{"compound": "Nb2Se9", "space_group": "P-1", "method": "r2SCAN + SOC", "remark": "The undoped crystal's own electrons and holes change the coefficient by 10 μV/K or more up to 10¹⁸ per cm³ at 600 K and up to 10¹⁹ at 900 K, and the second set's often at heavier doping and lower temperature too. Those values, of which some even have their sign reversed, hang on the gap, and on giving electrons and holes the same relaxation time. r2SCAN usually makes a gap too narrow. HSE06 gives these bands a gap of 1.48 eV", "intrinsic carrier conc. (T = 600 K) [cm^-3]": 8.6e+16, "intrinsic carrier conc. (T = 900 K) [cm^-3]": 2.8e+18}
{"compound": "TlHoSe2", "space_group": "R-3m", "method": "hybrid DFT (HSE06)", "intrinsic carrier conc. (T = 900 K) [cm^-3]": 2.2e+15}
{"compound": "TiFeCoAl", "space_group": "F-43m", "method": "r2SCAN + SOC", "remark": "The undoped crystal's own electrons and holes change the coefficient by 10 μV/K or more up to 10¹⁹ per cm³ at 600 K and up to 10²⁰ at 900 K, and the second set's often at heavier doping and lower temperature too. Those values hang on the gap, and on giving electrons and holes the same relaxation time. HSE06 gives these bands a gap of 1.43 eV", "intrinsic carrier conc. (T = 300 K) [cm^-3]": 2.9e+16, "intrinsic carrier conc. (T = 600 K) [cm^-3]": 5.4e+18, "intrinsic carrier conc. (T = 900 K) [cm^-3]": 4.2e+19}
{"compound": "InAlSb2", "space_group": "I-42d", "method": "HSE06 + SOC", "intrinsic carrier conc. (T = 600 K) [cm^-3]": 1.8e+14, "intrinsic carrier conc. (T = 900 K) [cm^-3]": 2.1e+16}
{"compound": "LiYbSb", "space_group": "Pnma", "method": "r2SCAN + SOC", "remark": "The undoped crystal's own electrons and holes change the coefficient by 10 μV/K or more up to 10²¹ per cm³ at 300 K, up to 10²¹ at 600 K and up to 10²¹ at 900 K, and the second set's often at heavier doping and lower temperature too. Those values, of which some even have their sign reversed, hang on the overlap, and on giving electrons and holes the same relaxation time. r2SCAN can close a real gap; The holes are so heavy that they may hop rather than move in bands, which the calculation assumes", "intrinsic carrier conc. (T = 300 K) [cm^-3]": 7.1e+20, "intrinsic carrier conc. (T = 600 K) [cm^-3]": 1.5e+21, "intrinsic carrier conc. (T = 900 K) [cm^-3]": 2.3e+21}
{"compound": "Cd2SnGeAs4", "space_group": "I-4", "method": "HSE06 + SOC", "intrinsic carrier conc. (T = 300 K) [cm^-3]": 4.5e+14, "intrinsic carrier conc. (T = 600 K) [cm^-3]": 8e+16, "intrinsic carrier conc. (T = 900 K) [cm^-3]": 6.4e+17}
{"compound": "Ag2HgSiSe2S2", "space_group": "Fmm2", "method": "r2SCAN + SOC", "remark": "The undoped crystal's own electrons and holes change the coefficient by 10 μV/K or more up to 10¹⁸ per cm³ at 600 K and up to 10¹⁹ at 900 K, and the second set's often at heavier doping and lower temperature too. Those values, of which some even have their sign reversed, hang on the gap, and on giving electrons and holes the same relaxation time. r2SCAN usually makes a gap too narrow. HSE06 gives these bands a gap of 1.08 eV", "intrinsic carrier conc. (T = 300 K) [cm^-3]": 1.3e+15, "intrinsic carrier conc. (T = 600 K) [cm^-3]": 3.1e+17, "intrinsic carrier conc. (T = 900 K) [cm^-3]": 2.7e+18}
{"compound": "Ba2Zn3As2O2", "space_group": "I4/mmm", "method": "r2SCAN + SOC", "remark": "The undoped crystal's own electrons and holes change the coefficient by 10 μV/K or more up to 10¹⁸ per cm³ at 600 K and up to 10¹⁹ at 900 K, and the second set's often at heavier doping and lower temperature too. Those values, of which some even have their sign reversed, hang on the gap, and on giving electrons and holes the same relaxation time. r2SCAN usually makes a gap too narrow. HSE06 gives these bands a gap of 0.96 eV", "intrinsic carrier conc. (T = 300 K) [cm^-3]": 1.8e+14, "intrinsic carrier conc. (T = 600 K) [cm^-3]": 1.4e+17, "intrinsic carrier conc. (T = 900 K) [cm^-3]": 1.7e+18}
{"compound": "potassium tetrabromopalladate", "space_group": "P4/mmm", "method": "r2SCAN + SOC", "remark": "The undoped crystal's own electrons and holes change the coefficient by 10 μV/K or more up to 10¹⁸ per cm³ at 900 K, and the second set's often at heavier doping and lower temperature too. Those values hang on the gap, and on giving electrons and holes the same relaxation time. r2SCAN usually makes a gap too narrow. HSE06 gives these bands a gap of 2.42 eV", "intrinsic carrier conc. (T = 900 K) [cm^-3]": 1.6e+17}
{"compound": "Bi3In5S12", "space_group": "C2/m", "method": "HSE06 + SOC", "intrinsic carrier conc. (T = 900 K) [cm^-3]": 2.1e+15}
{"compound": "YMgCuP2", "space_group": "P3m1", "method": "HSE06 + SOC", "intrinsic carrier conc. (T = 600 K) [cm^-3]": 3.7e+16, "intrinsic carrier conc. (T = 900 K) [cm^-3]": 8.8e+17}
{"compound": "Ag2AuAsS4", "space_group": "I-4", "method": "r2SCAN + SOC", "remark": "The undoped crystal's own electrons and holes change the coefficient by 10 μV/K or more up to 10¹⁸ per cm³ at 300 K, up to 10¹⁹ at 600 K and up to 10²⁰ at 900 K, and the second set's often at heavier doping and lower temperature too. Those values, of which some even have their sign reversed, hang on the gap, and on giving electrons and holes the same relaxation time. r2SCAN usually makes a gap too narrow. HSE06 gives these bands a gap of 0.83 eV", "intrinsic carrier conc. (T = 300 K) [cm^-3]": 1e+17, "intrinsic carrier conc. (T = 600 K) [cm^-3]": 2.8e+18, "intrinsic carrier conc. (T = 900 K) [cm^-3]": 1.3e+19}